Calculated properties

| crystal | symmetry | case | functional | remark | IP [eV] |
|---|---|---|---|---|---|
| AgTlO2 | R-3m | (11-20) surface, 6.9 Å film | HSE | doubtful: this k-mesh is coarse for a metal | 5.93 |
| SnHg₃Se₄(100) | I4̄2m | 15.7 Å film | GGA-PBEsol | - | 4.63 |